First-principles data

Hf3Zr2Sb2 (C2/m) was studied in r2SCAN, where its bandgap calculated with spin–orbit coupling (SOC) equals 0.00 eV.
Within r²SCAN+rVV10, Ag₂SbBr₆ (No. 58) is found to have a bandgap calculated with spin–orbit coupling (SOC) of 0.00 eV.